Calculated properties

With GGA-PBEsol, we obtain for an As-for-S substitution (As<sub>S</sub>) (site 1 of 4) in Cd<sub>2</sub>Zn<sub>3</sub>S<sub>4</sub>Se (R3m, rhombohedral) (x_As = 6.25%) (remark: doubtful: the moment doesn't fit the electron count, so bands are partly filled on this k-mesh) a total magnetic moment per cell of 0.556 μ_B and a highest spin moment of any atom of 0.128 μ_B.
Calculations on a N-for-O substitution (N<sub>O</sub>) in anatase titanium dioxide (+2.4% equibiaxial strain parallel to (001), N doping level 5%) with GGA-PBE yield a total magnetic moment per cell of 1 μ_B.
With GGA-PBE, we obtain for a N-for-O substitution (N<sub>O</sub>) (site 2 of 3) in niobium pentoxide (Nb<sub>2</sub>O<sub>5</sub>) (Pbam, orthorhombic) (1 out of 20) a total magnetic moment per cell of 1 μ_B and a highest spin moment of any atom of 0.487 μ_B.
With GGA-PBEsol, we obtain for a neutral N monovacancy (V<sub>N</sub>) in spinel tin nitride (Fd-3m, cubic) (28 atoms/cell) (remark: doubtful) a total magnetic moment per cell of 0.333 μ_B and a highest spin moment of any atom of 0.042 μ_B.